{"formula": "K", "case": "(0001) film, about 8 Å thick, with Cs for the outermost K", "xc": "PBEsol", "density of states within about 0.2 eV of the Fermi level [states/eV per atom]": 1.234}
{"formula": "copper monoxide (CuO)", "sg": "P42/mmc", "case": "(101) face, d_slab = 7.6 Å", "xc": "PBE", "density of states within about 0.2 eV of the Fermi level [states/eV per atom]": 0.672}
{"formula": "Ru2NiCu(11-20) surface", "sg": "R-3m", "case": "d_slab = 3.9 Å", "xc": "PBEsol", "density of states within about 0.2 eV of the Fermi level [states/eV per atom]": 1.706}
{"formula": "CaF2-type nickel disilicide", "xc": "revPBE", "density of states within about 0.2 eV of the Fermi level [states/eV per atom]": 0.291, "mean Fermi velocity [10⁵ m/s]": 6.722}